DFT results

When a hafnium substitutional on zirconium in Zr₂CN [R3̄m, #166] (1 in every 14 substituted) is calculated with GGA-PBEsol, the density of states within about 0.4 eV of the Fermi energy is 0.248 states/eV per atom.
When orthorhombic TiNiSi [Pnma] is calculated with GGA-PBE, the density of states within about 0.4 eV of the Fermi energy is 0.525 states/eV per atom.
We ran GGA-PBE on TaC [F-43m] and found that its density of states within about 0.4 eV of the Fermi energy is 0.376 states/eV per atom.
We ran LDA on Sn substituting for Si (site 5 of 7) in MoCoNi3Si7 [R3m] (1 in 21) and found that its density of states within about 0.4 eV of the Fermi energy is 0.436 states/eV per atom.
When a neutral vacant boron site in LaBC [I4mm, #107] (periodic cell with 24 atoms) is calculated with GGA-PBEsol, the density of states within about 0.4 eV of the Fermi energy is 0.486 states/eV per atom.
We ran GGA-PBEsol on a germanium substitutional on silicon in orthorhombic NiSi [Pnma, #62] (Ge doping level: 25%) and found that its density of states within about 0.4 eV of the Fermi energy is 0.281 states/eV per atom.
We ran MS2 on Cd substituting for Al (next to 4 Ag and 8 Al) in AgAl3 [P4/mmm] (under -1% of biaxial strain in the (001) plane, 1 in 24) (remark: doubtful) and found that its density of states within about 0.4 eV of the Fermi energy is 0.332 states/eV per atom.
We ran GGA-PBEsol on a vanadium substitutional on chromium in Cr₃Ga [Pm3̄n, #223] (1 in every 24 substituted) and found that its density of states within about 0.4 eV of the Fermi energy is 0.640 states/eV per atom.
We ran optB88-vdW on TaMoS₄ [P6̄m2, #187] and found that its density of states within about 0.4 eV of the Fermi energy is 0.334 states/eV per atom.
When SrCuP [P6₃/mmc, #194] is calculated with GGA-PBEsol, the density of states within about 0.4 eV of the Fermi energy is 0.156 states/eV per atom.
We ran r²SCAN on a gold substitutional on palladium in PdAs₂ [Pa3̄, #205] (1 in every 8 substituted) and found that its density of states within about 0.4 eV of the Fermi energy is 0.241 states/eV per atom.
We ran GGA-PBE on a tantalum substitutional on niobium in Ti₂NbCN₂ [P3̄m1, #164] (Ta doping level: 11.1%) and found that its density of states within about 0.4 eV of the Fermi energy is 0.382 states/eV per atom.